Calculated properties

Ta3Cr3C4 (P3m1) | LDA | DOS within ~0.4 eV of E_F 0.713 states/eV per atom | electron spin polarization in an energy window around E_F 15.78 % | maximum atom-resolved spin moment 1.096 μ_B
HfSi8Ta2Ti (No. 6), biaxially strained by -2.4% in the (001) plane | PBE | DOS within ~0.4 eV of E_F 0.406 states/eV per atom | energy difference ΔE with respect to the unstrained lattice 17.54 meV/atom | mean in-plane stress (negative in compression) -8.059 GPa
Cu3O8Sn5 (No. 99) | r2SCAN | DOS within ~0.4 eV of E_F 0.315 states/eV per atom
AlHf2N3Ti2 (No. 164), biaxially strained by +1.5% in the (0001) plane | PBEsol | DOS within ~0.4 eV of E_F 0.306 states/eV per atom | energy difference ΔE with respect to the unstrained lattice 7.122 meV/atom | mean in-plane stress (negative in compression) 6.201 GPa
cubic platinum dibismuthide | PBEsol | DOS within ~0.4 eV of E_F 0.363 states/eV per atom
HfO8TaZr2 (No. 115), biaxially strained by -1% in the (100) plane | PBEsol (remark: doubtful) | DOS within ~0.4 eV of E_F 0.299 states/eV per atom
In6Sb5N (P31m), -2.4% biaxial strain in the (0001) plane | PBEsol | DOS within ~0.4 eV of E_F 0.128 states/eV per atom | energy difference ΔE with respect to the unstrained lattice 11.96 meV/atom | mean in-plane stress (negative in compression) -2.640 GPa
O4TiV (No. 15) | LDA | DOS within ~0.4 eV of E_F 0.401 states/eV per atom | electron spin polarization in an energy window around E_F 66.02 % | maximum atom-resolved spin moment 0.803 μ_B
Mo3RuSi8 (No. 65), -2% strain applied along the [010] axis | r2SCAN | DOS within ~0.4 eV of E_F 0.274 states/eV per atom
GePd2 (No. 62), fixed Ni2Ge cell | PBE | DOS within ~0.4 eV of E_F 0.279 states/eV per atom
CGe2Mn2Y (No. 123), spin polarisation off | PBE | DOS within ~0.4 eV of E_F 0.773 states/eV per atom | energy difference ΔE with respect to the ferromagnetically initialised state 26.43 meV per Mn atom
Ba2La2MnO6 (I4/mmm), -1% uniaxial strain along [110] | PW91 (remark: doubtful) | DOS within ~0.4 eV of E_F 0.195 states/eV per atom | electron spin polarization in an energy window around E_F -29.67 %
Mo6Cu7 (R-3m), +3% biaxial strain in the (0001) plane | PBEsol | DOS within ~0.4 eV of E_F 0.832 states/eV per atom | energy difference ΔE with respect to the unstrained lattice 27.26 meV/atom | mean in-plane stress (negative in compression) 10.83 GPa
MoNbS8Ti2 (No. 187) | GFN1-xTB (tight binding) | DOS within ~0.4 eV of E_F 0.614 states/eV per atom
PdNi (Fd-3m) | PBEsol | DOS within ~0.4 eV of E_F 1.482 states/eV per atom | electron spin polarization in an energy window around E_F -59.94 % | maximum atom-resolved spin moment 0.809 μ_B | energy relative to the R-3m ordering 8.616 meV/atom
In3PSb2 (No. 63) | PBE (remark: doubtful: the cells may differ in a second way, such as a distortion that only some of them made, so their differences needn't come from the stated change) | DOS within ~0.4 eV of E_F 0.446 states/eV per atom | energy relative to the I4/mmm ordering -27.69 meV/atom
HfZrNbN3 (P3m1), +2.4% biaxial strain in the (10-10) plane | r2SCAN | DOS within ~0.4 eV of E_F 0.387 states/eV per atom
GePt2Si (No. 6) | PBE | DOS within ~0.4 eV of E_F 0.212 states/eV per atom
Hf3N8Zr5 (No. 187), P-6m2-ordered, unlike-pair fraction 38% | LDA | DOS within ~0.4 eV of E_F 0.248 states/eV per atom | energy relative to the P3m1 ordering -0.515 meV/atom
CaLi9Co2 (P6/mmm) | PBEsol | DOS within ~0.4 eV of E_F 0.727 states/eV per atom | electron spin polarization in an energy window around E_F -38.89 % | maximum atom-resolved spin moment 1.431 μ_B
manganese tetraboride (No. 71), ferromagnetic order | PBE | DOS within ~0.4 eV of E_F 0.143 states/eV per atom | electron spin polarization in an energy window around E_F -12.27 % | maximum atom-resolved spin moment 0.659 μ_B
STaTe (No. 216) | PBEsol (remark: doubtful) | DOS within ~0.4 eV of E_F 0.632 states/eV per atom
Re2S3Se (Pm), on the lattice of W2S3Se | PBE+D3(BJ) | DOS within ~0.4 eV of E_F 0.402 states/eV per atom
AlAs3B2 (No. 156), biaxially strained by +0.8% in the (0001) plane | r2SCAN+rVV10 | DOS within ~0.4 eV of E_F 0.192 states/eV per atom | energy difference ΔE with respect to the unstrained lattice 2.066 meV/atom | mean in-plane stress (negative in compression) 2.442 GPa